Calculated properties

Calculations on the reaction Si-N + H2 → Si-H + H-N of one molecule with one Si-N bond in amorphous hydrogenated silicon carbonitride (a-SiCN:H) containing 21 at.% hydrogen (Si46N32C26H28 model) (at one 1.94 Å bond picked for a low transition state, with the attacked Si bonded to 2 N and 2 C, and the leaving N to 3 Si at angles of 103° and 144° to the bond, in the product) with r2SCAN+rVV10 (remark: the glass is a bond-switching model) yield a distance between the attacked Si and the leaving N of 3.06 Å, a distance between the attacked Si and the attacking H of the molecule of 1.45 Å, a distance between the attacking H of the molecule and the transferred H of 2.04 Å and a d(N_leaving–H_transferred) of 1.02 Å.